First-principles data

DFT-LDA predicts that perovskite BaTiO3 with 1 Ga for Ti and 1 Ta for Ti in 8 formula units (lowest arrangement found, stress-free, space group Cm) (remark: not checked against measurements) has a calculated band gap of 1.96 eV.

DFT (PBEsol) gives polar orthorhombic ZrO2 (space group 29) with cation-site Ba at 6.25% and compensating O vacancies on 3.12% of the O sublattice (in-plane cell vectors of the polar phase's (001) plane scaled by -2% biaxial strain, own orientation of lowest energy, one special quasi-random Zr30Ba2O62 cell) (remark: not checked against measurements) a calculated band gap (counting any defect levels) of 3.68 eV.

HSE06 on r2SCAN+rVV10 geometries gives polar orthorhombic HfO2 (space group 29) with cation-site Sc at 6.25% and compensating O vacancies on 1.56% of the O sublattice ((111) film, +2% biaxial strain, one Hf30Sc2O63 SQS) (remark: not checked against measurements) a calculated band gap (counting any defect levels) of 5.14 eV.

HSE06 on r2SCAN+rVV10 geometries gives Mg/Ge co-substituted wurtzite AlN with cation-site fractions of 8.33% Mg and 8.33% Ge (zero stress, one Al40Mg4Ge4N48 SQS supercell, best unconstrained minimum-energy path found for switching 48 f.u.) a calculated band gap (at the transition state) of 4.15 eV.

HSE06 hybrid DFT predicts that Ho-doped m-ZrO2 (P21/c), 12.5 cat% Ho, with 3.12% compensating O vacancies (relaxed lattice parameters and positions (zero stress), one Zr28Ho4O62 SQS, no configurational averaging) (remark: not checked against measurements; 4f levels left out) has a calculated band gap (counting any defect levels) of 5.13 eV.

DFT (PBEsol) gives zinc blende Al0.67Sc0.33N co-doped with 4.17% Ca and 4.17% Hf on the cation sites (relaxed lattice parameters and positions (zero stress), one Al28Sc16Hf2Ca2N48 SQS, no configurational averaging) (remark: the same calculation in HSE06 missed its lab check) a calculated band gap (counting any defect levels) of 2.32 eV.

r2SCAN+rVV10 predicts that a 6-layer stack of BN in Ab Ca Ab Ca Ab Bc stacking (site order: bottom to top, uppercase = anion) (remark: not checked against measurements) has a calculated band gap of 4.86 eV.

HSE06 hybrid DFT predicts that Ho-doped tetragonal (P42/nmc) HfO2 with Ho on 6.25% of cation sites and compensating vacancies on 1.56% of O sites (relaxed lattice parameters and positions (zero stress), one Hf30Ho2O63 SQS, no configurational averaging) (remark: not checked against measurements; the tetragonal cell is distorted, and is tetragonal only on average; 4f levels left out) has a calculated band gap (counting any defect levels) of 6.06 eV.

HSE06 on r2SCAN+rVV10 geometries gives polar orthorhombic Hf0.5Zr0.5O2 (space group 29) with cation-site Zn at 3.12% and compensating O vacancies on 1.56% of the O sublattice ((111) film, +2% biaxial strain, one Zr16Hf15ZnO63 SQS, lowest-barrier unconstrained switching path found, 32 f.u.) a calculated band gap (at the transition state) of 5.54 eV.

HSE06 on r2SCAN+rVV10 geometries gives polar orthorhombic HfO2 (space group 29) with cation-site Gd at 6.25% and compensating O vacancies on 1.56% of the O sublattice ((001) film with εxx = εyy = -2% in the film plane, one Hf30Gd2O63 SQS supercell, homogeneous reversal via space group Pbcm, O atoms traversing the cation planes) (remark: 4f levels left out) a calculated band gap (at the transition state) of 4.57 eV.

HSE06 on r2SCAN+rVV10 geometries gives wz-ZnO with a cation-site Be concentration of 8.33% ((0001) layer under equibiaxial strain of -2%, one Zn44Be4O48 special quasi-random cell, domain-wall-free polarity inversion through the h-BN-like layered structure) a calculated band gap (at the transition state) of 2.88 eV.

DFT (PBEsol) predicts that Y-doped m-Hf0.25Zr0.75O2 (P21/c), 6.25 cat% Y, with 1.56% compensating O vacancies (relaxed lattice parameters and positions (zero stress), one Zr23Hf7Y2O63 SQS, no configurational averaging) (remark: not checked against measurements) has a calculated band gap (counting any defect levels) of 3.63 eV.

DFT-LDA predicts that antipolar orthorhombic (Pbca) Hf0.5Zr0.5O2 with Ba on 3.12% of the cation sites and compensating vacancies on 1.56% of the O sites (clamped to the polar phase's (111) plane at +1% biaxial strain, in its own lowest orientation, one quasi-random Zr16Hf15BaO63 cell) (remark: not checked against measurements) has a calculated band gap (counting any defect levels) of 3.83 eV.

DD-PBE0 on r2SCAN+rVV10 geometries predicts that an anatase TiO2 supercell of 16 formula units with 1 W substituting for Ti and 2 N for O (lowest in energy of the configurations tested, no applied stress, space group Pm) (remark: not checked against measurements) has a calculated band gap of 2.99 eV.

DFT-LDA predicts that Hf0.25Zr0.75O2 in the antipolar Pbca structure with a cation-site Ti doping level of 6.25% (relaxed lattice parameters and positions (zero stress), one Zr23Hf7Ti2O64 SQS, no configurational averaging) (remark: not checked against measurements) has a calculated band gap (counting any defect levels) of 3.07 eV.

HSE06 on r2SCAN+rVV10 geometries predicts that (La, Mo)-codoped t-ZrO2 (P42/nmc) with dopants on 12.5% and 6.25% of cation sites, respectively (relaxed lattice parameters and positions (zero stress), one Zr26La4Mo2O64 SQS, no configurational averaging) (remark: not checked against measurements; the tetragonal cell is distorted, and is tetragonal only on average) has a calculated band gap (counting any defect levels) of 3.57 eV.

HSE06 on r2SCAN+rVV10 geometries gives polar orthorhombic (Pca21) HfO2 with Mg on 6.25% of the cation sites and compensating vacancies on 3.12% of the O sites ((111) film at +2% biaxial strain, one quasi-random Hf30Mg2O62 cell, uniform polarization reversal with the polar and spacer layers swapping roles) (remark: another path to the same state is lower) a calculated band gap (at the transition state) of 5.45 eV.

HSE06 on r2SCAN+rVV10 geometries predicts that a parallel bilayer of H-WTe2 on PtS2 in AbC AbA stacking (registry given bottom first, anions in caps, strained to a shared lattice constant a) (remark: not checked against measurements) has a calculated band gap of 0.86 eV.

HSE06 on r2SCAN+rVV10 geometries gives layered hexagonal (held flat) AlN with Y on 33.3% of the cation sites (clamped to the wurtzite phase's (0001) plane at +3% biaxial strain, one quasi-random Al32Y16N48 cell) (remark: this method missed its lab check) a calculated band gap (counting any defect levels) of 2.49 eV.

r2SCAN meta-GGA gives polar orthorhombic HfO2 (space group 29) with a cation-site Sn fraction of 6.25% (in-plane cell vectors of the polar phase's (001) plane scaled by 0% biaxial strain, own orientation of lowest energy, one special quasi-random Hf30Sn2O64 cell) (remark: not checked against measurements) a calculated band gap (counting any defect levels) of 4.46 eV.

DFT-LDA gives layered hexagonal (held flat) Al0.75Sc0.25N with Si on 6.25% of the cation sites and compensating vacancies on 2.08% of the cation sites (clamped to the wurtzite phase's (0001) plane at +2% biaxial strain, one quasi-random Al32Sc12Si3N48 cell) (remark: the same calculation in HSE06 missed its lab check) a calculated band gap (counting any defect levels) of 1.73 eV.

HSE06 on r2SCAN+rVV10 geometries gives wz-Al0.67Sc0.33N with a cation-site Y concentration of 16.7% ((0001) layer under equibiaxial strain of +2%, one Al24Sc16Y8N48 special quasi-random cell, domain-wall-free polarity inversion through the h-BN-like layered structure) a calculated band gap (at the transition state) of 2.06 eV.

r2SCAN meta-GGA predicts that cubic zinc blende ZnO with Se replacing 2.08% of the anions (relaxed lattice, Zn48O47Se simulation cell) (remark: the same calculation in HSE06 missed its lab check) has a calculated band gap (counting any defect levels) of 1.07 eV.

HSE06 on r2SCAN+rVV10 geometries predicts that (Ca, Ta)-codoped t-Hf0.5Zr0.5O2 (P42/nmc) with dopants on 3.12% and 6.25% of cation sites, respectively (relaxed lattice parameters and positions (zero stress), one Zr15Hf14Ta2CaO64 SQS, no configurational averaging) (remark: not checked against measurements; the tetragonal cell is distorted, and is tetragonal only on average) has a calculated band gap (counting any defect levels) of 5.31 eV.

HSE06 on r2SCAN+rVV10 geometries gives Li/Si co-substituted wurtzite GaN with cation-site fractions of 12.5% Li and 25% Si (relaxed lattice parameters and positions (zero stress), one Ga30Si12Li6N48 SQS, no configurational averaging) (remark: this method missed its lab check) a calculated band gap (counting any defect levels) of 2.70 eV.

DFT-LDA predicts that magnesium-substituted zincblende AlN with a cation-site dopant fraction of 6.25% balanced by vacancies at 2.08% of the nitrogen positions (relaxed lattice parameters and positions (zero stress), one Al45Mg3N47 SQS, no configurational averaging) (remark: the same calculation in HSE06 missed its lab check) has a calculated band gap (counting any defect levels) of 1.11 eV.

DFT (PBEsol) gives Ag-doped m-Hf0.5Zr0.5O2 (P21/c), 6.25 cat% Ag, with 4.69% compensating O vacancies (relaxed lattice parameters and positions (zero stress), one Hf15Zr15Ag2O61 SQS, no configurational averaging) (remark: not checked against measurements) a calculated band gap (counting any defect levels) of 2.32 eV.

HSE06 on r2SCAN+rVV10 geometries predicts that wurtzite-type GaN substituted with magnesium on 18.8% of the cation sites and compensating nitrogen vacancies on 6.25% of the nitrogen sites (stress-free, single Ga39Mg9N45 special quasirandom structure, collective polarization reversal through the hexagonal-BN-like intermediate) (remark: a structure wasn't relaxed in its final electronic state; a structure has almost no gap, so the k-mesh may be too coarse) has a calculated band gap (at the transition state) of 0.24 eV.

r2SCAN+rVV10 predicts that BeO with 41.7% cation-site Zn doping in the layered-hexagonal (h-BN-type) phase, layers held planar (relaxed lattice parameters and positions (zero stress), one Be28Zn20O48 SQS, no configurational averaging) (remark: the same calculation in HSE06 missed its lab check) has a calculated band gap (counting any defect levels) of 3.33 eV.

HSE06 on r2SCAN+rVV10 geometries predicts that La- and H-doped o-HfO2 (Pca2₁), La on 3.12% of cation sites and H on 1.56% of anion sites (stress-free, one Hf31LaO63H SQS, homogeneous ferroelectric reversal, oxygen shifting across the cation planes via the Pbcm phase) has a calculated band gap (at the transition state) of 5.77 eV.

DD-PBE0 on r2SCAN+rVV10 geometries predicts that an anatase TiO2 supercell of 16 formula units with 1 Zn substituting for Ti and 2 F for O (lowest-energy config. found, stress = 0, SG P-4m2) (remark: not checked against measurements) has a calculated band gap of 3.53 eV.

HSE06 on r2SCAN+rVV10 geometries predicts that (Sr, W)-codoped t-ZrO2 (P42/nmc) with dopants on 6.25% and 6.25% of cation sites, respectively (relaxed lattice parameters and positions (zero stress), one Zr28Sr2W2O64 SQS, no configurational averaging) (remark: not checked against measurements) has a calculated band gap (counting any defect levels) of 4.22 eV.